{"formula": "TiV2O7", "sg": "Pa-3", "xc": "a learned potential, harmonic, on a structure that the potential relaxed and DFT didn't", "lowest Γ-point optical phonon frequency from a machine-learned potential (negative if imaginary) [cm⁻¹]": -47, "highest Γ-point phonon frequency without LO-TO splitting (machine-learning potential) [cm⁻¹]": 1065, "lowest phonon frequency at cell-doubling wavevectors from a machine-learning potential (negative if imaginary) [cm⁻¹]": -42, "imaginary soft-mode frequency from an ML potential (most negative value, 0 if none) [cm⁻¹]": -47, "maximum phonon frequency (machine-learning potential) [cm⁻¹]": 1067}
{"formula": "MoRuGe", "sg": "F-43m", "case": "(110) surface", "xc": "r²SCAN+rVV10", "E_surf [J/m^2]": 2.7}
{"formula": "Cd4CeSr4LiP7", "sg": "R3m, no. 160", "xc": "r²SCAN", "enthalpy of formation [eV atom⁻¹]": -1.0}
{"formula": "Sc4MgTiOs4", "sg": "P4/m", "xc": "GGA-PBEsol", "theoretical energy band gap [eV]": 0.0}
{"formula": "Nb5SiAs2", "sg": "I4/mcm", "xc": "r²SCAN", "theoretical energy band gap [eV]": 0.0}
{"formula": "Al4Au4Sr3Ba3O10", "sg": "R3, no. 146", "case": "element: Au", "xc": "r²SCAN, harmonic", "lowest zone-center optical phonon frequency from r2SCAN (imaginary modes shown as negative) [cm⁻¹]": 39, "r2SCAN maximum zone-center phonon frequency without the nonanalytic correction [cm⁻¹]": 820, "lowest phonon frequency at cell-doubling wave vectors from r2SCAN (negative values denote imaginary modes) [cm⁻¹]": 19, "largest imaginary phonon frequency (r2SCAN, given as negative, 0 if none) [cm⁻¹]": 0, "ω_max (r2SCAN) [cm⁻¹]": 822, "average phonon frequency (r2SCAN) [cm⁻¹]": 289}
{"formula": "In2CuAsS2", "sg": "I-4m2, no. 119", "xc": "r²SCAN", "cell volume per atom [Å^3/atom]": 24}
{"formula": "NbZrC2", "sg": "P-3m1, no. 164", "xc": "r²SCAN", "shear modulus G [GPa]": 197, "Young modulus [GPa]": 474, "observed": "Zr0.5Nb0.5C (alloy, Fm-3m): Young's modulus 451 GPa (before irradiation)"}
{"formula": "Nb5Ta3BaO14", "sg": "Pmc2_1, no. 26", "xc": "r²SCAN", "total magnetic moment per atom [μB/atom]": 0.0}
{"formula": "PdRhMg4", "sg": "P4/nbm, no. 125", "xc": "r²SCAN", "shear modulus G [GPa]": 32, "Young modulus [GPa]": 83}
{"formula": "Nb2Ta2Cu2O11", "sg": "C2/c, no. 15", "case": "temperature: 300", "xc": "r²SCAN+U", "largest principal value of the r2SCAN+U BTE lattice thermal conductivity tensor at 300 K [W/m·K]": 3.19, "directionally averaged isotopically pure lattice thermal conductivity κ_lat at 300 K from the Boltzmann transport equation with r²SCAN+U [W/m·K]": 2.40, "four-phonon scattering fraction for heat-carrying modes at 300 K from the Boltzmann transport equation with r2SCAN+U [%]": 16.4, "thermal-conductivity-weighted median phonon mean free path Λ50 at 300 K (Boltzmann transport, r2SCAN with Hubbard U) [nm]": 6.8, "κL along a at 300 K (BTE, r2SCAN+U) [W/m·K]": 2.07, "lattice contribution to the thermal conductivity along b at 300 K (Peierls–Boltzmann equation, r2SCAN with a Hubbard U correction) [W/m·K]": 1.92}
{"formula": "InRh2Sc", "sg": "I4/mmm, no. 139", "xc": "phonons alone in r²SCAN, at 300 K", "electron mean free path λ at 300 K (r2SCAN, with any SOC correction) [nm]": 21.3, "phonon-limited electrical resistivity at 300 K [uOhm cm]": 16.22}